First-principles data

According to rev-vdW-DF2 with spin-orbit coupling, a bilayer of MoSSe (S-Mo-Se from the bottom) on MoSSe (Se-Mo-S from the bottom) in AbA BcB stacking (under a vertical pressure of 1 GPa, sites lettered from the bottom, anions in capitals) (remark: not checked against measurements) has an energy difference between the two topmost valence bands at K of 96 meV and an atom-averaged electrostatic potential of the upper layer minus that of the lower layer of -89.7 mV.